Within LAK, MnCoNi4Al4 (P4mm) is found to have a DOS within ~0.2 eV of EF of 0.421 states/eV per atom, a spin polarisation of the electronic states near the Fermi level of -4.39 % and a maximum local spin moment of 3.586 Bohr magnetons.